Formula	Symmetry	System	Functional	Remark	Result
gas-phase reaction Hf(vinyl)4 → HfH(vinyl)3 + C2H2	-	-	transition-state theory on PBE0-D3(BJ)//ωB97M-V	not checked against measurements; the saddle lies below the separated products	log10 of the first-order rate coefficient at the high-pressure limit, in s⁻¹, at 200 °C -7.3; log10 of the first-order rate coefficient at the high-pressure limit, in s⁻¹, at 300 °C -3.7; log10 of the first-order rate coefficient at the high-pressure limit, in s⁻¹, at 400 °C -1.1
homogeneous gas reaction GeCl<sub>4</sub> + SiCl<sub>2</sub> → GeCl<sub>3</sub>SiCl<sub>3</sub> (bond insertion)	-	-	ωB97X-D3(BJ)	-	entropy of activation at 298 K with respect to the free reactants (singlet channel, 1 bar standard state) -160.4 J/(mol K); zero-point energy of the singlet transition state relative to the separated reactants 2.1 kJ mol⁻¹
bare Mo(110)	-	MoCl5 adsorbed on a full inhibitor layer of benzaldehyde (bound by benzaldehyde → C7H5O* + ½ H2; 2.0 per nm²), 1.54 nm² cell	optB88-vdW//r2SCAN+rVV10	not checked against measurements	adsorption energy for molecular (undissociated) adsorption, negative if favourable -2.43 eV
monoclinic hafnium oxide	-	Co<sub>Hf</sub>, charge -1, spin 2, about C1 symmetry, nucleus: O with 1 Co at 1.92 Å and 2 Hf at 2.04 to 2.12 Å, 1.92 Å from the atom with the most spin	r2SCAN on HSE06 geometries	-	nuclear quadrupole coupling constant of ¹⁷O -2.26 MHz; Voronoi atomic spin population ρ 0.208 electrons
solid In(iPr-amd)3	-	molecular crystal, space group R3, 1 formula unit per primitive cell, an ordered model of a disordered crystal	rev-vdW-DF2	this method missed its lab check on differences between like compounds; melting and decomposition are ignored; this method overstates metal-organics' vapor pressures, on average over tenfold; this functional's sublimation energies depend on the pseudopotentials	log10 of the vapor pressure in Pa at 25 °C -5.6; log10 of the vapor pressure in Pa at 125 °C 0.4; log10 of the vapor pressure in Pa at 175 °C 2.4; log10 of the vapor pressure in Pa at 225 °C 4.0; subl. temp. (VP = 1 mmHg) 440 K
methylated amorphous SiO2 (a model of SiOCH), with 2.8 Si-CH3 and 1.4 OH per nm²	-	reaction O-H* + Ru(dmbd)(CO)3 → O-Ru(CO)3(dmbd·H)* (Ru(dmbd)(CO)3 = tricarbonyl(2,3-dimethylbutadiene)ruthenium) at a full inhibitor layer of bis(dimethylamino)dimethylsilane (bound by SiMe2(NMe2)2 + H* → SiC4H12N* + C2H7N; 0.7 per nm²), 1.45 nm² cell	ωB97M-V//r2SCAN+rVV10	not checked against measurements; one patch of a glass that a learned potential made; the slab may have a lower form	E<sub>TS</sub> relative to the separated reactants 2.64 eV; energy barrier with respect to the adsorbed state 3.32 eV; E<sub>TS</sub>(inhibited) − E<sub>TS</sub>(uninhibited), each at its best site 2.14 eV; adsorbed-product state energy with respect to the isolated reactants 1.86 eV
otherwise H-covered Si(001)-2×1, with its top layer of Ge	-	reaction GeH2* → Ge* + H2(g) (elimination from an adsorbed fragment; the group's H leaves with one of its own H atoms) bridging neighbouring atoms of two dimers in one row (Ge and Ge), 2.36 nm² cell	r2SCAN+rVV10	-	ZPE correction to E<sub>a</sub> -0.12 eV; change in the reaction energy on including ZPE, with the products fully separated -0.13 eV
aqueous cleavage of the Si-O bond of Si(OSi(OH)3)2(OH)-OSi(OH)3 (a cluster model of SiO2) by HF with H3O⁺	-	associative mechanism, 3 additional explicit waters, preformed etchant complex at 1 mol/L	ωB97M-V/SMD//B3LYP-D4	this method missed its lab check	overall free-energy barrier ΔG‡ (25 °C, largest climb from the reactants or any earlier minimum) 63.9 kJ mol⁻¹; common logarithm of the transition-state theory (TST) rate per bond per second with 1 molar pre-associated etchant at 25 °C 1.6
Pca2₁ HfO<sub>2</sub> with Al on 3.12% and Ta on 3.12% of the cation sites	-	zero stress, single Hf<sub>30</sub>AlTaO<sub>64</sub> SQS, lowest-energy unconstrained switching path found, 32 f.u. reversed	HSE06 on r2SCAN+rVV10 geometries	-	calculated band gap (at the transition state) 5.61 eV
P42/nmc-phase ZrO<sub>2</sub> with 6.25% Y and 3.12% Ge cation substitution, compensated by vacancies on 1.56% of the O sites	-	σ = 0, single SQS configuration, Zr<sub>29</sub>Y<sub>2</sub>GeO<sub>63</sub>	HSE06 on r2SCAN+rVV10 geometries	the same calculation in r2SCAN+rVV10 missed its lab check	relative energy with respect to the ferroelectric Pca2_1 phase -19.2 meV per formula unit
beta-silicon nitride	-	B<sub>i</sub>, charge state +1, free-carrier scattering neglected, defect concentration 1 × 10²⁰ cm⁻³	r2SCAN + T-matrix and Boltzmann transport	this method missed its lab check on dopants that give free carriers; the defect's scattering is probably a little low; this method makes the pure crystal's conductivity far too high	mean phonon relaxation rate due to defect scattering at 2 THz 0.79 ns⁻¹; mean phonon relaxation rate due to defect scattering at 3 THz 13 ns⁻¹; mean phonon relaxation rate due to defect scattering at 4 THz 14 ns⁻¹; mean phonon relaxation rate due to defect scattering at 6 THz 110 ns⁻¹; mean phonon relaxation rate due to defect scattering at 8 THz 100 ns⁻¹; mean phonon relaxation rate due to defect scattering at 12 THz 120 ns⁻¹
surface decomposition of HCHO* to HCO* + H* on the Al termination of θ-CuAl<sub>2</sub>(001)	-	-	harmonic transition-state theory on r2SCAN+rVV10//rev-vdW-DF2	the same calculation in rev-vdW-DF2 missed its lab check on barriers	decadic logarithm of the forward rate coefficient in s⁻¹ at 200 °C -2.5; decadic logarithm of the forward rate coefficient in s⁻¹ at 300 °C 0.3; decadic logarithm of the forward rate coefficient in s⁻¹ at 400 °C 2.3; base-10 logarithm of the per-site reverse rate constant in s⁻¹ at 300 °C and unit coverages 6.3; log10 of the reaction probability per gas-surface collision at 300 °C 0.0
CrB-type strontium monogermanide	Cmcm, no. 63	r²SCAN meta-GGA geometry, axes labelled b, a, c from longest to shortest	LAK	-	Sharvin conductance per unit area through the (001) plane 0.205 ×10¹⁵ S/m²; Sharvin conductance per unit area through the (100) plane 0.144 ×10¹⁵ S/m²; Sharvin conductance per unit area through the (010) plane 0.0851 ×10¹⁵ S/m²; Sharvin conductance per unit area through the (110) plane 0.141 ×10¹⁵ S/m²; Sharvin conductance per unit area through the (101) plane 0.187 ×10¹⁵ S/m²; Sharvin conductance per unit area through the (011) plane 0.195 ×10¹⁵ S/m²
gas-phase ligand exchange between SiHCl<sub>3</sub> and BH<sub>3</sub> to form SiH<sub>2</sub>Cl<sub>2</sub> and BH<sub>2</sub>Cl	-	-	transition-state theory with Eckart tunneling on ωB97M-V//ωB97X-D3(BJ)	not checked against measurements	log10 of the ratio of reaction rate to collision rate at 100 °C in the high-pressure limit -11.8; log10 of the ratio of reaction rate to collision rate at 200 °C in the high-pressure limit -10.2; log10 of the ratio of reaction rate to collision rate at 300 °C in the high-pressure limit -9.1; log10 of the ratio of reaction rate to collision rate at 400 °C in the high-pressure limit -8.4
a-InGaZnO (In:Ga:Zn = 1:3:6)	-	Zn atom (bonded to 4 O; 3.15 Å from the defect) at an O vacancy (charge +2; the missing O was bonded to 1 In and 2 Zn; nearest metals In at 2.3 Å, Zn at 2.6 Å, Zn at 2.9 Å, Zn at 2.9 Å and Zn at 3.1 Å)	r2SCAN meta-GGA	such values missed their lab check; a learned potential made the glass	⁶⁷Zn quadrupolar coupling constant C_Q 19.3 MHz; η (EFG) 0.69
one palladium atom on an unsupported hexagonal BN monolayer with a 21.8° tilt boundary of five- and seven-membered rings, with B-B bonds	-	-	HSE06+rVV10 on r2SCAN+rVV10 geometries	the same calculation in r2SCAN+rVV10 missed its lab check	−ΔE<sub>ads</sub> at the most stable site, relative to the free atom 1.45 eV; penetration transition-state energy vs. free atom 2.55 eV; ΔE at the most stable site, relative to an adatom on the defect-free sheet -0.46 eV; relative energy of the pass-through transition state (zero: adatom on pristine sheet) 3.54 eV
the reaction SiHI* → SiH* + I* on Si-terminated hexagonal MoSi2(10-11)	-	-	harmonic transition-state theory on r2SCAN+rVV10//rev-vdW-DF2	the same calculation in rev-vdW-DF2 missed its lab check on barriers; the surface itself rearranges	decadic logarithm of the forward rate coefficient in s⁻¹ at 200 °C 9.1; decadic logarithm of the forward rate coefficient in s⁻¹ at 300 °C 9.7; decadic logarithm of the forward rate coefficient in s⁻¹ at 400 °C 10.2; base-10 logarithm of the per-site reverse rate constant in s⁻¹ at 300 °C and unit coverages 3.5
amorphous InGaZnO4 of low density (4.75 g/cm³)	-	H atom (neighbours In at 1.85 Å (which has 4 O); nearest O at 2.55 and 2.62 Å) with the most spin in its sphere at interstitial H (charge 0; as H on metal; nearest metals In at 1.8 Å, Ga at 3.0 Å, Ga at 3.6 Å, Zn at 3.6 Å and Zn at 4.3 Å)	HSE06 on r2SCAN geometries	a learned potential made the glass; the structure isn't a minimum in HSE06; this form is never the stable one in HSE06	¹H isotropic hyperfine parameter a 965 MHz; smallest-magnitude eigenvalue of the ¹H hyperfine matrix 963 MHz; ¹H hyperfine coupling tensor principal component (intermediate in magnitude) 966 MHz; largest-magnitude eigenvalue of the ¹H hyperfine matrix 967 MHz
Fe on free-standing divacancy graphene	-	transition state for permeation through the layer	r2SCAN+rVV10	-	distance from the sheet's mid-plane 0.00 angstrom; Fe Bader charge 1.33 e; nearest-neighbour Fe–C distance 1.92 angstrom; energy required to deform the sheet 2.87 eV
gas-phase reaction Pt(MeCp)(CH3)3 → Pt(MeCp)(CH3)2 + CH3	-	-	optB88-vdW//PBE0-D3(BJ)	not checked against measurements	Δ<sub>r</sub>H(298 K) 212.7 kJ mol⁻¹
CuAl	C2/m, no. 12	Si<sub>Al</sub>, Al 4i site having Cu as its 1NN at 2.50 Å, cell setting with β = 125°	PBEsol + defect scattering theory	not checked against measurements	orientationally averaged specific residual resistivity (dilute limit) 1.50 μΩ cm per at.%
H-Si(100) (2×1, singly terminated dimer atoms) relative to a-HfO<sub>2</sub> at a surface OH coverage of 6.7 nm⁻²	-	initial uptake of tetrakis(dimethylamido)hafnium after the inhibitor butylphosphonic acid (100 Pa; a layer with a one-molecule gap in each cell wherever it stays), precursor partial pressure 10 Pa	transition-state theory on optB88-vdW//r2SCAN+rVV10 (no better than guessing on published processes)	r2SCAN+rVV10 missed its lab check on sticking probabilities; first steps on ideal surfaces, not a film's selectivity; one patch of a glass that a learned potential made; the limits are for a further step that takes 1 s or no time; this approach missed its lab check on selectivity; uptake on HfO2 may be too high	decadic logarithm of the rate of uptake on H-terminated Si normalised to that on HfO<sub>2</sub> (lower bound, 350 °C) -13.7; upper limit of the log10 uptake rate ratio, H-terminated Si vs. HfO<sub>2</sub>, at 350 °C -12.1
wurtzite AlN with Mg on 8.33% of the cation sites and Zr on 8.33% of the cation sites	-	(0001) film at +2% biaxial strain, one quasi-random Al40Mg4Zr4N48 cell	r2SCAN+rVV10	not checked against measurements	lattice constant a 3.238 angstrom; cell length c 4.922 angstrom
α-alumina	-	C<sub>O</sub>, minimum-energy configuration at every charge state	r2SCAN meta-GGA	not checked against measurements	trace of the relaxation volume tensor for q = -1, E<sub>F</sub> at the VBM 6.9 Å^3; relaxation volume for q = -1, E<sub>F</sub> at the CBM -1.1 Å^3
gaseous MoCl(CO)2	-	name: dicarbonylchloromolybdenum	binary-encounter-Bethe (BEB) theory on Hartree-Fock orbitals with an ωB97M-V threshold	not checked against measurements; Hartree-Fock's electronic state may differ from DFT's; a ground state's spin is unsure	ionization rate constant K<sub>iz</sub> for Maxwellian electrons at T<sub>e</sub> = 2 eV 3.5e-16 m³/s; ionization rate constant K<sub>iz</sub> for Maxwellian electrons at T<sub>e</sub> = 3 eV 2.6e-15 m³/s; ionization rate constant K<sub>iz</sub> for Maxwellian electrons at T<sub>e</sub> = 5 eV 1.7e-14 m³/s; ionization rate constant K<sub>iz</sub> for Maxwellian electrons at T<sub>e</sub> = 10 eV 8.5e-14 m³/s
gaseous BF3(NCMe)⁺	-	doublet, in loosely held pieces, cation of: (acetonitrile)trifluoroboron	ωB97X-D3(BJ)	-	d<sub>min</sub>(B–F) 1.302 angstrom; B–N distance 3.266 angstrom
gas-phase reaction Rh(allyl)(chd) + NH3 → Rh(NH2)(chd) + propene	-	chd: 1,3-cyclohexadiene	ωB97M(2)//PBE0-D3(BJ)	not checked against measurements	ΔH<sub>rxn</sub> at 298 K 85.7 kJ mol⁻¹
clean (100)-oriented TiN surface	-	Zr atom (bonded to 3 N and 5 C, and to N of the surface) of intact adsorbed ZrCp(NMe2)3, coverage = 0.86/nm2	r2SCAN+rVV10	-	minimum bond distance r<sub>min</sub>(Zr–N) 2.20 angstrom; largest bonded Zr–N distance 2.33 angstrom; minimum bond distance r<sub>min</sub>(Zr–C) 2.63 angstrom; largest bonded Zr–C distance 2.67 angstrom; Zr(adsorbate)-N(surface) bond distance 2.39 angstrom; perpendicular height above the outermost heavy atom of the adsorbate-free substrate 2.6 angstrom
amorphous TiO<sub>2</sub> with 4.1×10¹⁴ OH/cm²	-	bis(ethylcyclopentadienyl)ruthenium adsorbed on a full inhibitor layer of butylphosphonic acid (bound by BuPO3H2 + OH* → PC4H10O3* + H2O; 3.4 per nm²), cell footprint 1.46 nm²	transition-state theory on HSE06-D3(BJ)//r2SCAN+rVV10	not checked against measurements; one patch of a glass that a learned potential made; with estimated vibrations	Arrhenius E<sub>des</sub> for intact molecular desorption at 250 °C 0.80 eV; log10 of the molecular desorption rate constant in s⁻¹ at 150 °C 8.7; log10 of the molecular desorption rate constant in s⁻¹ at 250 °C 10.6; log10 of the molecular desorption rate constant in s⁻¹ at 350 °C 11.8
OH⁻-induced splitting of GeH<sub>2</sub>(OH)-SnH<sub>3</sub> (GeSn model cluster) at its Ge–Sn bond under aqueous conditions	-	with 3 extra water molecules treated explicitly, 1 mol L⁻¹ etchant, direct pathway involving no adduct	ωB97M-V/SMD//B3LYP-D4	this method missed its lab check	gas-phase electronic term ΔE‡_gas of the Gibbs energy of activation at 25 °C -40.3 kJ mol⁻¹; continuum solvation contribution to the Gibbs energy of activation at 25 °C 51.5 kJ mol⁻¹; ΔZPE‡ at 25 °C 9.8 kJ mol⁻¹; thermal enthalpy correction to ΔG‡ (excluding ZPE) at 25 °C -2.7 kJ mol⁻¹; −TΔS contribution to ΔG‡ at 25 °C 58.7 kJ mol⁻¹
interstitial O at the asymmetric 64° grain boundary (8 -9 1 12)/(3 2 -5 -18) in hcp Ru	-	site ranked 151 of 159 from the most stable by a learned potential, 0.8 solute atoms per nm²	DFT (PBEsol)	not checked against measurements	energy of segregation from the most favorable bulk Ru site (negative for exothermic segregation) 0.29 eV
reaction Hf(N(CH3)2)3N* → Hf(N(CH3)2)3* + N* on Hf/N-terminated HfN(100)	-	-	optB88-vdW//rev-vdW-DF2	this method puts whole depositions too far uphill; the program warned about an electronic state	reaction energy for separately adsorbed reactants and products 2.62 eV